[PBEsol on HSE06 geometries] alpha-quartz silica, complex of Ga on the Si site and B on the Si site, charge -1, spin 1/2, about C1 symmetry, nucleus: O with 1 B at 1.44 Å and 1 Si at 1.60 Å, 2.3 Å from the atom with the most spin: isotropic ¹⁷O hyperfine coupling a = -11.5 MHz, axial ¹⁷O hyperfine coupling b (A∥ = a + 2b) = -21.4 MHz, quadrupole coupling eQVzz/h of ¹⁷O = -4.90 MHz, net spin on the atom (in its Voronoi cell) = 0.131 electrons
[DD-PBE0 on HSE06 geometries] monoclinic HfO2 (P21/c), Mo on Hf's site, charge 0, spin 1, about C1 symmetry, nucleus: O with 3 Hf at 2.16 to 2.24 Å and 1 Mo at 2.19 Å, 2.19 Å from the atom with the most spin: isotropic ¹⁷O hyperfine coupling a = 1.41 MHz, axial ¹⁷O hyperfine coupling b (A∥ = a + 2b) = 1.93 MHz, quadrupole coupling eQVzz/h of ¹⁷O = -1.69 MHz, net spin on the atom (in its Voronoi cell) = 0.021 electrons
[PBEsol on HSE06 geometries] alpha-alumina, interstitial Cu atom, charge +2, spin 1/2, about Ci symmetry, nucleus: O with 4 Al at 1.91 to 2.07 Å and 1 Cu at 1.93 Å, 1.93 Å from the atom with the most spin, mean of 4 alike: isotropic ¹⁷O hyperfine coupling a = -27.3 MHz, axial ¹⁷O hyperfine coupling b (A∥ = a + 2b) = -17.3 MHz, quadrupole coupling eQVzz/h of ¹⁷O = 2.45 MHz, net spin on the atom (in its Voronoi cell) = 0.098 electrons